DFT results

compound  space group  case  functional  remark  result
Si0.5Ge0.5(100)-(2×1) slab whose dimer atoms each carry one Cl  -  Al atom (in CH3AlCl; bonded to C and Cl, and to 2 Cl of the surface) of reacted AlMe2Cl (split into CH3AlCl2 (with Cl from the slab, on Cl) and CH3 (on Si)), surface coverage 0.82 nm⁻²  r2SCAN+rVV10  one random arrangement of the alloy; other products may be lower  bond length d(Al-C) 1.93 Å; bond length d(Al-Cl) 2.12 Å; shortest Al–Cl bond length to the surface 2.17 Å; Al-Cl bond length to surface (max) 2.37 Å; z coordinate relative to the highest non-hydrogen atom of the slab without adsorbate 1.3 Å
hydroxylated m-HfO2(-111) with terminal and bridging OH coverages of 2.3 and 2.3 nm⁻²  -  surface O atom (bonded to 3 Hf, and to Hf of the adsorbate; 1.1 Å below the adsorbate-free surface's top heavy atom) beside intact adsorbed Hf(OtBu)4, surface coverage 0.57 nm⁻²  r2SCAN+rVV10  -  smallest bonded O–Hf distance 2.22 Å; maximum O–Hf bond length 2.30 Å; O(surface)-Hf(adsorbate) bond distance 2.21 Å
the first intermediate in the aqueous cleavage of the B-O bond of B(OH)2-OSi(OH)3 (a cluster model of borosilicate glass) by acid hydrolysis with H3O⁺  -  6 further explicit waters, etchant at 1 mol/L, associative path; at this point: adduct  B3LYP-D4/C-PCM  -  length of the B–O bond to the leaving group 1.433 Å
rhombohedral Bi2Te3  #166  Ta incorporated on the Bi sublattice  r2SCAN+rVV10  -  shortest Ta–Te separation, defect charge +2 2.76 Å; off-center displacement of Ta (charge state +2) 0.14 Å; shortest Ta–Te separation, defect charge +1 2.81 Å; off-center displacement of Ta (charge state +1) 0.19 Å; shortest Ta–Te separation, defect charge 0 2.83 Å; off-center displacement of Ta (charge state 0) 0.19 Å
In2O3 in the amorphous phase  -  O atom (bonded to 4 In; 2.71 Å from the defect) at an O vacancy holding one H (charge +1; as H on metal; the missing O was bonded to 4 In; nearest metals In at 2.3 Å, In at 2.4 Å, In at 2.5 Å, In at 2.5 Å and In at 3.0 Å)  r2SCAN  not checked against measurements; a learned potential made the glass; without the cell's charged background, about 0.2 eV higher per unit of positive charge; with the core hole its sign may differ  initial-state contribution to the O 1s binding energy shift from the average over O atoms in the defect-free film -0.40 eV; ΔE_B(O 1s, initial state) with respect to the same site in the defect-free cell 0.29 eV
amorphous indium gallium zinc oxide with an atomic ratio of In:Ga:Zn = 10:1:1  -  O atom (bonded to 4 In at 2.12 to 2.24 Å) (the lower in coupling of 2 such), no defects, quench #5  HSE06 on r2SCAN geometries  such values missed their lab check; a learned potential made the glass  ¹⁷O QCC (C_Q) -1.61 MHz
anatase TiO2(001) bearing 4.7 terminal OH per nm²  -  band of the O-H stretch of OH bonded to Ti (one mode per cell), simulation cell of 1.3 nm²  rev-vdW-DF2  such values missed their lab check in r2SCAN+rVV10; the real surface's full reconstruction is left out  harmonic normal-mode frequency 3676 cm^-1
clean (2×2)-reconstructed InP(111)A surface  -  reaction Ga(C2H5)3(g) → Ga(C2H5)2* + C2H5* (dissociative adsorption; Ga(C2H5)2 goes to the P atom and C2H5 to the In atom) at two bonded surface atoms (bare In and bare P), surface supercell of 1.80 nm²  transition-state theory on rev-vdW-DF2//r2SCAN+rVV10  r2SCAN+rVV10 missed its lab check on barriers  log₁₀ of the first-order rate constant for reaction from the adsorbed state, in s⁻¹, at 400 °C 10.7; log₁₀ of the first-order rate constant for reaction from the adsorbed state, in s⁻¹, at 550 °C 10.9; log₁₀ of the first-order rate constant for reaction from the adsorbed state, in s⁻¹, at 700 °C 11.1
O-deficient, Ga-doped monoclinic Hf0.5Zr0.5O2 (P21/c), 12.5% of cation sites holding Ga and 3.12% of O sites empty for charge neutrality  -  -2% biaxial strain relative to the polar phase's (001) plane, lowest-energy orientation for this phase, one Hf14Zr14Ga4O62 SQS cell  PBEsol  not checked against measurements  energy above the polar Pca2_1 film -49.0 meV per formula unit
TiO2 in the rutile structure with Sc on 1 of the Ti sites and Cl on 1 of the O sites in 16 formula units  -  lowest-energy configuration found, relaxed to zero stress, space group Cm, parent rutile axes with a ≤ b  PBEsol  not checked against measurements; the rutile cell can't hold a distortion that may lower it; the cell is polar, so this may be a frozen ferroelectric's response; undoped rutile TiO2 comes out much too soft; includes local shifts around the defects  point-charge polarization with formal ionic charges 20.3 μC/cm2
a-SiCN:H with 21 at.% H (modeled as Si46N32C26H28)  -  reaction Si-H + HCl → Si-Cl + H2 of one molecule with one Si-H bond, at one 1.5 Å bond picked as typical, with the attacked Si bonded to H at 1.50, C at 1.78, C at 1.82 and C at 1.97 Å, and the leaving H to 1 Si, with the molecule beside it, before it reacts  r2SCAN+rVV10  the glass is a bond-switching model  attacked-Si Bader charge 2.76 e; atoms-in-molecules (AIM) net charge of the leaving hydrogen -0.67 e; net Bader charge on the reacting molecule's Cl -0.38 e; partial charge (Bader) on the transferred H 0.35 e
Ge(110) surface with each topmost Ge atom bonded to one F atom  -  etch step (*Ge)(*GeF)2GeF + HCl(g) → (*Ge)(*GeF)GeClF + *GeHF (HCl breaking the Ge-Ge chain bond), in-plane cell area of 1.36 nm²  RPBE//r2SCAN+rVV10  not checked against measurements  pre-reaction adsorption energy (negative = favorable) 0.10 eV; energy of the product state with respect to the non-interacting reactants 1.27 eV
Pd at a Σ = 7 (0001) twist boundary in hcp Ru  -  A = 1.33 nm² per solute  PBEsol  the same calculation in r2SCAN missed its lab check  solute binding energy at the most stable site relative to a substitutional site in bulk Ru, negative if bound -0.41 eV
amorphous indium-gallium oxide (1:1 In:Ga)  -  O atom (bonded to 2 In and 1 Ga; 2.57 Å from the defect) at interstitial H (charge -1; as a hydroxyl; nearest metals Ga at 2.5 Å, In at 2.5 Å, In at 2.7 Å, In at 2.7 Å and In at 2.8 Å)  LAK on r2SCAN geometries  such values missed their lab check; a learned potential made the glass; it may ionize in a larger cell; metals trap two of the electrons, and in HSE06 such forms are almost never as stable as charge +1; includes a lasting rearrangement of the glass  ¹⁷O QCC (C_Q) 4.62 MHz
hexagonal La2O3  #164  Ni incorporated on the La sublattice, charge 0, spin 3/2, about C3v symmetry, nucleus: Ni with 4 O at 1.86 to 1.94 Å, part of the defect and with the most spin  r2SCAN on HSE06 geometries  not checked against measurements  eQV_zz/h for ⁶¹Ni -31.7 MHz
a single Al adatom on Ir(110)  -  -  PBEsol  -  d_TS(ad–Ir), shortest, lowest-barrier hop 2.36 Å; transition-state height above the clean surface's topmost atom, for the lowest-barrier hop 1.24 Å; q_Bader at the saddle point of the easiest hop 1.54 e; adatom spin moment magnitude (Hirshfeld) at the lowest-barrier hopping saddle point 0.00 Bohr magnetons
layered hexagonal (held flat) ZnO with Li on 8.33% of the cation sites and Sc on 8.33% of the cation sites  -  stress-free, one quasi-random Zn40Li4Sc4O48 cell  HSE06 on r2SCAN+rVV10 geometries  not checked against measurements  VBM position with the wurtzite VBM as zero, anion-aligned 0.08 eV; conduction band edge position relative to the wurtzite conduction band edge, aligned at the anions 0.04 eV
amorphous indium-gallium oxide (2:1 In:Ga)  -  O atom (bonded to 3 In and 1 Ga; 3.62 Å from the defect) at interstitial H (charge +1; as a hydroxyl; nearest metals In at 2.4 Å, In at 2.4 Å, In at 2.7 Å, Ga at 2.7 Å and Ga at 2.9 Å)  r2SCAN  not checked against measurements; a learned potential made the glass; without the cell's charged background, about 0.2 eV higher per unit of positive charge; with the core hole its sign may differ  initial-state contribution to the O 1s binding energy shift from the average over O atoms in the defect-free film -0.02 eV; ΔE_B(O 1s, initial state) with respect to the same site in the defect-free cell 0.07 eV
an extra Cr atom in hydrogenated amorphous silicon nitride (SiN:H) with 20% H  -  charge +1, Fermi level at mid-gap, mean over cells' lowest sites  r2SCAN  not checked against measurements; the glass is a bond-switching model; the guest binds to a flaw of the glass in some cells  insertion energy relative to bulk Cr 1.36 eV; solution energy with a gas-phase Cr atom as reference -2.13 eV
fluorinated rutile SnO2(110) surface with F coverage of 9.3 nm⁻²  -  reaction Sn* + 4 F* + 2 Si(CH3)3(OCH3)(g) → Sn vacancy + SnF2(OCH3)2(g) + 2 SiF(CH3)3(g) at a top Sn atom (originally bonded to 5 O and 1 F), cell area 1.29 nm²  rev-vdW-DF2//r2SCAN+rVV10  r2SCAN+rVV10 missed its lab check on which materials etch; its electronic state is in doubt; sensitive to the slab's thickness  overall reaction energy, normalized per atom removed 4.10 eV
Mo  #229  ordered alloy with Pd substituting for 1 of 16 Mo atoms, neutral Mo15Pd supercell, space group Pm-3m, uniaxial tension along [100], transverse stresses relaxed  RPBE  -  true stress σ at a tensile strain of 12.5% 19.8 GPa; true stress σ at a tensile strain of 15% 18.5 GPa
single tin adatom at the B-type step edge, with its triangular microfacet, on hafnium (0001)  -  -  transition-state theory on PBEsol  the same calculation in r2SCAN+rVV10 missed its lab check on barriers  Γ_hop per path on the terrace at 25 °C 2.3e+08 s⁻¹; Γ_hop per path on the terrace at 100 °C 1.4e+09 s⁻¹; Γ_hop per path on the terrace at 250 °C 1.1e+10 s⁻¹; Γ_hop per path on the terrace at 400 °C 3.5e+10 s⁻¹
C  #227  Li in an interstitial site at the intrinsic (111) stacking fault, in the q = +1 charge state  HSE06 on r2SCAN geometries (VASP)  not checked against measurements  segregation energy at the lowest-energy site in the fault (negative = bound) -0.989 eV
ordered In0.25Al0.75As  #215  Be incorporated on the Al sublattice, atomically ordered alloy  r2SCAN with HSE06 band edges  this method missed its lab check  highest stable charge state 0.00 e; lowest thermodynamically stable charge state -1 e